HISS gives a near-interface V_O–H defect in the a-Al$_{2}$O$_{3}$/β-Ga$_{2}$O$_{3}$($\bar{2}$01) stack (3.3 Å deep, β-Ga$_{2}$O$_{3}$ side of interface 1) (remark: one site in one model; shallow levels aren't counted; the passivant doesn't stay bonded at the defect) a stable charge with the Fermi level at the VBM of β-Ga2O3 of 3 e and a stable charge with the Fermi level at the CBM of β-Ga2O3 of 1 e. DFT-HSE06 predicts that V_O near the a-SiO$_{2}$/β-Ga$_{2}$O$_{3}$($\bar{2}$01) interface (β-Ga$_{2}$O$_{3}$ side of interface 1, 1.0 Å deep, site bound to 3 Ga atoms) (remark: one site in one model; shallow levels aren't counted) has a stable charge with the Fermi level at the VBM of β-Ga2O3 of 2 e and a stable charge with the Fermi level at the CBM of β-Ga2O3 of 0.00 e.